Calculated properties

Calculations on C<sub>4</sub>S<sub>6</sub> (#2) with HSE06 yield a calculated E<sub>g</sub> (direct) of 1.64 eV. Calculations on NaAl(CO<sub>3</sub>)(OH)<sub>2</sub> (#74) with HSE06 yield a calculated E<sub>g</sub> (direct) of 7.26 eV.